Q: What does r²SCAN give for substitutional Mn on the Cu site (Mn_Cu) in Ta₂CuAl₅ in P4/mmm, tetragonal (site fraction 1/4)?
A: The density of states within about 0.4 eV of the Fermi level is 0.469 states/eV per atom, the spin polarisation near the Fermi level is 16.11 %, the net spin moment of the cell is 2.582 μB and the largest spin moment on one atom is 3.308 μB.

Q: What does optB88-vdW give for SrAgSi in P6₃/mmc, hexagonal?
A: The density of states within about 0.4 eV of the Fermi level is 0.688 states/eV per atom.

Q: What does r²SCAN give for a neutral missing K atom (v_K) (site 1 of 2) in K₃TiNb₂O₉ in P-3m1, trigonal (30-atom simulation cell)?
A: The density of states within about 0.4 eV of the Fermi level is 0.454 states/eV per atom.

Task: estimate the r²SCAN result for substitutional Cd on the Ag site (Cd_Ag) (site 1 of 3) in Ag₆Cu in I4/mmm, tetragonal (site fraction 1/30).
Answer: density of states within about 0.4 eV of the Fermi level 0.264 states/eV per atom

Task: estimate the GGA-PBEsol result for Mg₅PbNb₂Ir₈ in P4/mmm, tetragonal (long dopant–dopant distance) (remark: doubtful: the average over energy may be far from the value at the Fermi level itself, and can even change the other way).
Answer: density of states within about 0.4 eV of the Fermi level 0.410 states/eV per atom

Q: What does r²SCAN give for CaY2In9 in P4/mmm?
A: The density of states within about 0.4 eV of the Fermi level is 0.432 states/eV per atom.

Q: What does HSE12s give for substitutional Au on the Pd site (Au_Pd) in BaPdRhGe₂ in I-4m2, tetragonal (site fraction 1/5)?
A: The density of states within about 0.4 eV of the Fermi level is 0.531 states/eV per atom.

Task: estimate the r²SCAN result for Mn₂Pd₃Au₆ in C2/m, monoclinic.
Answer: density of states within about 0.4 eV of the Fermi level 0.343 states/eV per atom, spin polarisation near the Fermi level -18.11 % and largest spin moment on one atom 4.362 μB

Q: What does MS-B86bl give for substitutional Ga on the In site (Ga_In) in Pd₇In in Fm-3m, cubic (site fraction 1/4)?
A: The density of states within about 0.4 eV of the Fermi level is 1.161 states/eV per atom.

Task: estimate the DFT-LDA result for a neutral S vacancy (next to 1 Ta and 2 Zr) in TaZrS4 in P2/m (24-atom cell).
Answer: density of states within about 0.4 eV of the Fermi level 0.447 states/eV per atom

Task: estimate the DFT-LDA result for substitutional P on the O site (P_O) in a sheet of OsTlOCl₄ (site fraction 1/4).
Answer: density of states within about 0.4 eV of the Fermi level 0.504 states/eV per atom

Q: What does r2SCAN+SOC give for Sr₂RhPtN in P4/mmm, tetragonal?
A: The density of states within about 0.4 eV of the Fermi level is 0.392 states/eV per atom.

Task: estimate the r²SCAN result for Ca2TiRh4As3 in P-4m2.
Answer: density of states within about 0.4 eV of the Fermi level 0.571 states/eV per atom

Q: What does DFT-LDA give for a neutral missing Mo atom (v_Mo) in HfMoO₄ in Cmmm, orthorhombic (24-atom simulation cell)?
A: The density of states within about 0.4 eV of the Fermi level is 0.258 states/eV per atom, the spin polarisation near the Fermi level is 50.31 %, the net spin moment of the cell is 2.032 μB and the largest spin moment on one atom is 1.400 μB.

Task: estimate the GGA-PBEsol result for a neutral interstitial H atom (Hᵢ) in Sc₃RuGa₂Al₃ in P31m, trigonal (27-atom simulation cell).
Answer: density of states within about 0.4 eV of the Fermi level 0.476 states/eV per atom

Task: estimate the HSE12s result for substitutional Ru on the Pd site (Ru_Pd) (next to 6 Ge, 2 Ni and 2 Pt) in PtPd₂Ni₅Ge₈ in Pm, monoclinic (site fraction 1/4).
Answer: density of states within about 0.4 eV of the Fermi level 0.222 states/eV per atom